Computed values

rock-salt LaO was studied in r²SCAN, where its density equals 7.54 g/cm³, its energy above competing phases equals 13 meV/atom, its cohesive energy equals 6.44 eV/atom and its states at Fermi level equals 0.52 per eV per atom.
monoclinic ScCs3F6 [P2_1/c] (without spin polarization) was studied in r2SCAN+rVV10, where its density equals 4.31 g/cm³ and its cohesive energy equals 4.76 eV/atom.